CuLaRhZn (space group R3m) by r2SCAN → resistivity times mean free path along worst axis 26.0 ×10⁻¹⁶ Ω m²
ordered Mg0.5Zn1.5Pd (space group C2/m) by r2SCAN → resistivity times mean free path along worst axis 15.2 ×10⁻¹⁶ Ω m²
Au2InLa8 (space group C2/m) by r2SCAN → resistivity times mean free path along worst axis 37.5 ×10⁻¹⁶ Ω m², spin polarisation of current 19 %
AgGa3Sc2 (space group P3m1) by r2SCAN → resistivity times mean free path along worst axis 72.4 ×10⁻¹⁶ Ω m²
Au3GaIn2 (space group Cmcm) by r2SCAN → resistivity times mean free path along worst axis 13.6 ×10⁻¹⁶ Ω m²
Ga2Ni5Zn (space group I4/mmm) by r2SCAN → resistivity times mean free path along worst axis 17.1 ×10⁻¹⁶ Ω m²
CuS5Sc6 (space group C2/m) by r2SCAN → resistivity times mean free path along worst axis 34.3 ×10⁻¹⁶ Ω m²
Ga3OsSc4 (space group P4/mmm) by r2SCAN → resistivity times mean free path along worst axis 29.1 ×10⁻¹⁶ Ω m²
AuNa2Sn3 (space group P6_3/mmc) by r2SCAN → resistivity times mean free path along worst axis 77.5 ×10⁻¹⁶ Ω m²
Fe2Zr3 (space group P4/mmm) by r2SCAN → resistivity times mean free path along worst axis 72.7 ×10⁻¹⁶ Ω m²
GaV2Zn (space group P4/mmm) by r2SCAN → resistivity times mean free path along worst axis 17.9 ×10⁻¹⁶ Ω m²
IrLaSb (space group P-62m) by r2SCAN → resistivity times mean free path along worst axis 41.7 ×10⁻¹⁶ Ω m²
Al8Pd4Y (space group I4/mmm) by r2SCAN → resistivity times mean free path along worst axis 18.6 ×10⁻¹⁶ Ω m²
CoNi2Rh (space group I-4m2) by r2SCAN → resistivity times mean free path along worst axis 7.74 ×10⁻¹⁶ Ω m², spin polarisation of current 32 %
GaZr5 (space group P4/mmm) by r2SCAN → resistivity times mean free path along worst axis 21.1 ×10⁻¹⁶ Ω m²
Cu2Zn9Zr (space group P6/mmm) by r2SCAN → resistivity times mean free path along worst axis 19.4 ×10⁻¹⁶ Ω m²
Ag4In4Sr3 (space group Immm) by r2SCAN → resistivity times mean free path along worst axis 29.4 ×10⁻¹⁶ Ω m²
Au2CuZn (space group P4/mmm) by r2SCAN → resistivity times mean free path along worst axis 10.2 ×10⁻¹⁶ Ω m²
Mg3Cu2Zn9 (space group Immm) by r2SCAN → resistivity times mean free path along worst axis 13.9 ×10⁻¹⁶ Ω m²
hexagonal iron monogermanide by r2SCAN → resistivity times mean free path along worst axis 31.6 ×10⁻¹⁶ Ω m²
Mg4Au5Zn (space group P4/mmm) by r2SCAN → resistivity times mean free path along worst axis 11.1 ×10⁻¹⁶ Ω m²
Ca3Pd2Pt7 (space group R-3m) by r2SCAN → resistivity times mean free path along worst axis 53.4 ×10⁻¹⁶ Ω m²
Ni4Sb3SnSr2 (space group P-4m2) by r2SCAN → resistivity times mean free path along worst axis 26.1 ×10⁻¹⁶ Ω m²
Ca2Ga3Pt4Zr (space group P-4m2) by r2SCAN → resistivity times mean free path along worst axis 59.5 ×10⁻¹⁶ Ω m²
ordered Ta0.8Nb0.2Se2 (space group R3m) by r2SCAN+rVV10 → resistivity times mean free path along worst axis 441 ×10⁻¹⁶ Ω m², spin polarisation of current 9 %
Al3AuLa2Zn4 (space group P-4m2) by r2SCAN → resistivity times mean free path along worst axis 21.1 ×10⁻¹⁶ Ω m²
Ba2LaYSe4 (space group P2/m) by r2SCAN+rVV10 → resistivity times mean free path along worst axis 23.3 ×10⁻¹⁶ Ω m²
FeSiZr (space group P4/nmm) by r2SCAN → resistivity times mean free path along worst axis 18.8 ×10⁻¹⁶ Ω m², spin polarisation of current 38 %
GaPt2Rh (space group Fmmm) by r2SCAN → resistivity times mean free path along worst axis 17.2 ×10⁻¹⁶ Ω m²
ordered Mg1.5Zn4.5Ga (space group Immm) by r2SCAN → resistivity times mean free path along worst axis 14.2 ×10⁻¹⁶ Ω m²
AuLa3N (space group Cmcm) by r2SCAN+rVV10 → resistivity times mean free path along worst axis 27.4 ×10⁻¹⁶ Ω m²
La2Sr (space group P-3m1) by r2SCAN → resistivity times mean free path along worst axis 44.4 ×10⁻¹⁶ Ω m²